Q: What does HSEsol give for a neutral Ba vacancy in Ba2SnTiO6 (Amm2) (30-atom cell) (remark: doubtful)?
A: The net spin magnetisation per cell is 2 Bohr magnetons.

Task: estimate the PBEsol result for Bi substituting for Se in CdMnSeTe (Cm) (1 in 8).
Answer: net spin magnetisation per cell 1 Bohr magnetons and largest local magnetic moment (spin contribution) 3.961 Bohr magnetons

Task: estimate the PBEsol result for a neutral N vacancy (site 3 of 4) in Ge3Si3N8 (C2) (28-atom cell).
Answer: net spin magnetisation per cell 1 Bohr magnetons and largest local magnetic moment (spin contribution) 0.195 Bohr magnetons

Q: What does RPBE give for a $\mathrm{V_{Al}}^{×}$ center in ordered AlP$_{0.5}$As$_{0.5}$ (P$\bar{4}$m2, #115) (supercell size: 32 atoms) (remark: doubtful: the moment doesn't fit the electron count, so bands are partly filled on this k-mesh)?
A: The net spin magnetisation per cell is 1.874 Bohr magnetons and the largest local magnetic moment (spin contribution) is 0.142 Bohr magnetons.

Task: estimate the HSE06 result for a $\mathrm{Ga_{Ge}}$ center in a sheet of GST124 (GeSb$_{2}$Te$_{4}$) (substituted fraction x = 1/4) (remark: doubtful).
Answer: net spin magnetisation per cell 0.498 Bohr magnetons and largest local magnetic moment (spin contribution) 0.082 Bohr magnetons

Task: estimate the PBE+D3(BJ) result for a $\mathrm{Se_{W}}^{×}$ center in ordered W$_{0.5}$Mo$_{0.5}$Se$_{2}$ (P$\bar{6}$m2, #187) (supercell size: 24 atoms) (remark: doubtful).
Answer: net spin magnetisation per cell 0.118 Bohr magnetons and largest local magnetic moment (spin contribution) 0.049 Bohr magnetons

Q: What does HSEsol give for a $\mathrm{O_{N}}$ center (next to 2 Al and 2 Ga) in AlGa$_{2}$N$_{3}$ (Cmc2$_{1}$, #36) (x_O = 16.7%) (remark: doubtful)?
A: The net spin magnetisation per cell is 0.197 Bohr magnetons and the largest local magnetic moment (spin contribution) is 0.035 Bohr magnetons.

Q: What does r²SCAN+rVV10 give for Br substituting for Se (next to 2 Pt and 1 Se) in PtPdSe2S2 (P-1) (12.5% Br)?
A: The net spin magnetisation per cell is 1 Bohr magnetons and the largest local magnetic moment (spin contribution) is 0.340 Bohr magnetons.